DFT results

At the r²SCAN level, the F-O pair (F off-centre on a vacant Ni site and O off-centre on a vacant Ni site) in nickel monoaluminide (space group Pm-3m) (CsCl structure type, 108-site cell, pair separation 2.57 Å (site separation 2.86 Å), no common host neighbour, F with 4 Al neighbours, O with 4 Al and 1 Ni neighbours) shows a closest O-Al contact of 1.97 angstrom and a distance of the oxygen atom from its nominal lattice position of 1.16 angstrom.